Computed values

formula & space group & system & functional & remark & result \\
\hline
YAgF$_4$ & #166 & Pb$_\text{Y}$ center, 1 in every 4 substituted & DFT (LDA) & doubtful: the moment doesn't fit the electron count, so bands are partly filled on this k-mesh & M$_{tot}$ per cell 0.709 μB; maximum local spin moment 0.174 μB \\
ScGaAl$_2$N$_4$ & #6 & O$_\text{N}$ center (next to 1 Al, 2 Ga and 1 Sc), 12.5% oxygen, +1.6% biaxial epitaxial strain on (001), i.e. {10-10} referred to the hexagonal parent cell & hybrid DFT (HSE06) & doubtful & M$_{tot}$ per cell 0.183 μB; maximum local spin moment 0.031 μB \\
In$_3$Al$_2$GaN$_6$ & #8 & neutral V$_\text{Al}$ center, supercell of 36 atoms & DFT (r2SCAN) & - & M$_{tot}$ per cell 3 μB; maximum local spin moment 0.564 μB \\
MgO (magnesium oxide) & - & F$_\text{O}$ center, 1 in every 16 substituted & PBEsol+D3(BJ) & doubtful & M$_{tot}$ per cell 0.000 μB; maximum local spin moment 0.000 μB \\
BaSrHfZrO$_6$ & #123 & La$_\text{Zr}$ center, 1 in every 4 substituted & DFT-PBEsol & doubtful: the moment doesn't fit the electron count, so bands are partly filled on this k-mesh & M$_{tot}$ per cell 0.556 μB; maximum local spin moment 0.081 μB \\
RhCo & #166 & Au$_\text{Rh}$ center, 1 in every 16 substituted & r2SCAN+rVV10 & doubtful & M$_{tot}$ per cell 42.28 μB \\
cubic perovskite potassium magnesium fluoride & - & Bi$_\text{Mg}$ center, 1 in every 7 substituted & DFT-PBEsol & - & M$_{tot}$ per cell 0.998 μB; maximum local spin moment 0.488 μB \\
Cs$_2$TeCl$_6$ (cesium tellurium chloride) & #225 & Mo$_\text{Te}$ center, 1 in every 4 substituted & DFT-PBEsol & - & M$_{tot}$ per cell 2 μB; maximum local spin moment 1.866 μB \\
BN (boron nitride) & #187 & C$_\text{N}$ center (site 2 of 2), 1 in every 18 substituted & rev-vdW-DF2 & - & M$_{tot}$ per cell 0.999 μB; maximum local spin moment 0.277 μB \\
tetragonal strontium titanate & #140 & neutral V$_\text{Ti}$ center, supercell of 40 atoms & HSEsol & doubtful & M$_{tot}$ per cell 4 μB \\
cotunnite (lead chloride) & #62 & Sb$_\text{Pb}$ center, doped with 12.5% antimony & DFT-PBE & - & M$_{tot}$ per cell 1 μB; maximum local spin moment 0.287 μB \\
CsPbI3 & I4/mcm & S substituting for I (4-fold site), 16.7% S & MS2 & doubtful & M$_{tot}$ per cell 0.245 μB; maximum local spin moment 0.062 μB \\
Ga$_2$Al$_4$PAs$_5$ & #156 & neutral V$_\text{As}$ center (site 2 of 5), supercell of 36 atoms & DFT (r2SCAN) & doubtful: the moment doesn't fit the electron count, so bands are partly filled on this k-mesh & M$_{tot}$ per cell 0.864 μB; maximum local spin moment 0.085 μB \\
Ba$_2$FeTaO$_6$ (barium iron tantalate) & #123 & H$_\text{O}$ center (next to 2 Fe), doped with 8.33% hydrogen & DFT (LDA) & doubtful & M$_{tot}$ per cell 5.237 μB; maximum local spin moment 3.295 μB \\
In$_2$GeSiO$_7$ & #8 & neutral V$_\text{In}$ center, supercell of 33 atoms & DFT-PBEsol & - & M$_{tot}$ per cell 2.999 μB; maximum local spin moment 0.469 μB \\
GaAlN$_2$ & #156 & neutral Al$_\text{i}$ center, supercell of 36 atoms & DFT-PBE & - & M$_{tot}$ per cell 1 μB; maximum local spin moment 0.212 μB \\
ZnSiN$_2$ (zinc silicon nitride) & #8 & Au$_\text{Zn}$ center, with 25% gold and +3% equibiaxial strain parallel to (11-20) in the ordered crystal's frame & PBE+U & - & M$_{tot}$ per cell 1 μB; maximum local spin moment 0.183 μB \\
B3N2P & Cm & neutral P vacancy (site 2 of 2), 36-atom cell & DFT-PBE & - & M$_{tot}$ per cell 0.999 μB; maximum local spin moment 0.174 μB \\
CsGaS2-mC16 & C2/c & neutral Cs vacancy, 32-atom cell & hybrid DFT (HSE06) & - & M$_{tot}$ per cell 1 μB; maximum local spin moment 0.077 μB \\
Ge3Si3N8 & P-6 & C substituting for N (next to 1 Ge and 2 Si), 6.25% C & DFT-PBEsol & - & M$_{tot}$ per cell 1 μB; maximum local spin moment 0.385 μB \\
In$_4$AsPO$_{10}$ & #1 & neutral V$_\text{In}$ center (site 4 of 4), supercell of 32 atoms & DFT-PBEsol & - & M$_{tot}$ per cell 0.927 μB; maximum local spin moment 0.158 μB \\
SnSi5N8 & Pm & Se substituting for N (site 6 of 8), 1 in 16 & DFT (r2SCAN) & - & M$_{tot}$ per cell 0.999 μB; maximum local spin moment 0.289 μB \\
SiGe$_3$N$_4$O$_2$ & #1 & C$_\text{N}$ center (site 2 of 4), 1 in every 12 substituted & DFT-PBE & - & M$_{tot}$ per cell 1 μB; maximum local spin moment 0.400 μB \\
KCl (potassium chloride) & #71 & neutral V$_\text{K}$ center, 32-atom supercell at -1% (110) epitaxial strain & DFT-PBEsol & - & M$_{tot}$ per cell 0.962 μB; maximum local spin moment 0.105 μB \\